Simulation summary

InP (R-3m); PBE0@PBE; calculated Eg 1.71 eV [measured: InP (F-43m): band gap 1.34 eV (298 K)]